DFT results

crystal, space group, system, method, remark, result
SrCu3Al2, Pnma, -, DFT-r2SCAN, -, magnetic moment 0.00 Bohr magnetons per atom
NbPt, "Pmmm, orthorhombic", (001) facet, DFT-r2SCAN, -, E_surf 1.86 J/m²
LaO12RbSi2Te2, "P-3, trigonal", (0001) facet, r2SCAN+rVV10, -, electron affinity at the semilocal level 0.92 eV; ionization potential (semilocal DFT) 5.20 eV
Cs24O7Te4, "Pm, monoclinic", -, r2SCAN+rVV10, -, magnetic moment 0.00 Bohr magnetons per atom
Ir4SnTa, "I4/mmm, tetragonal", -, DFT-r2SCAN, -, heat of formation -0.40 eV atom⁻¹
Cd6GeMg11Se30Zn12, "P1, triclinic", -, HSEsol, -, volume 24.9 Å3/atom
AlGaSb2, "I-42d, tetragonal", (102) facet, DFT-r2SCAN, -, E_surf 0.61 J/m²
Al16N24NbY7, "Pm, monoclinic", -, r2SCANh, -, volume 12.2 Å3/atom
Mg7RuMo16O56, P1, -, DFT-HSE06, the magnetic order is undecided, largest atomic magnetic moment 0.85 μ_B; magnetic polarization J 0.02 T
SeSn2Te, "R3m, rhombohedral", -, r2SCAN+rVV10, -, heat of formation -0.36 eV atom⁻¹
Zn3GaS4Cl, Cmc21, -, r2SCAN+rVV10, -, magnetic moment 0.00 Bohr magnetons per atom
GaZr3, "Pmma, orthorhombic", -, DFT-r2SCAN, -, magnetic moment 0.00 Bohr magnetons per atom